DFT results

ZrSnSSe3 (Pm), isolated sheet, 1 layer
functional: rev-vdW-DF2
remark: doubtful
electron affinity: 5.47 eV

zinc hafnium nitride (ZnHfN2) (I-42d), (110) slab, 6.6 Å film
functional: EV93
electron affinity: 2.41 eV

vanadium selenide (VSe2), I-for-Se substitution (I_Se) in a sheet, 4.17% I
functional: DFT-HSE06
remark: doubtful
electron affinity: 5.35 eV

SrSiAs2, (110) thin film, about 10 Å thick (on the ordered crystal's own axes), with Bi for the outermost As
functional: DFT-r2SCAN
electron affinity: 3.44 eV

cesium lead arsenide (CsPbAs) (R3m), (010) slab, 19.6 Å film
functional: HISS
electron affinity: 2.24 eV

delafossite CuAlO2 (R-3m), (11-20) slab, 7.1 Å film
functional: r²SCAN+D3(BJ)
electron affinity: 2.73 eV

SiSbTe3 (R-3), sheet, 1 layer
functional: r²SCAN+rVV10
electron affinity: 3.80 eV

ordered MgS0.5Se0.5 (I-42d), (110) slab, 8.2 Å film
functional: DFT-PBEsol
electron affinity: 3.39 eV

scandium sulfide (Sc2S3) (Fddd), (001) slab, 5.5 Å film
functional: r²SCAN+D3(BJ)
electron affinity: 3.72 eV

GeO, S substituting for O in a sheet, 1 in 16
functional: DFT-PBEsol
remark: doubtful
electron affinity: 3.08 eV

Ca4O3F2 (C2/m), (110) slab, 12.6 Å film
functional: DFT (LDA)
electron affinity: 1.88 eV

fluorite CaF2, (311) slab, 21.2 Å film
functional: DFT-PBEsol
electron affinity: 1.42 eV

barium chromium oxide (BaCrO4) (I41/amd), (110) slab, 5.6 Å film
functional: DFT-r2SCAN
electron affinity: 4.05 eV

strontium titanium nitride (SrTiN2) (P4/nmm), (100) slab, 17.3 Å film
functional: HSE12+SOC
electron affinity: 1.49 eV

HfO2 (C2/m), (010) surface, 11.8 Å film
functional: DFT-PBEsol
electron affinity: 2.58 eV
experiment: HfO2 (phase not stated): electron affinity = 2.5 eV

ZrTiS4 (P2/m), sheet, 2 layers
functional: BEEF-vdW
electron affinity: 5.99 eV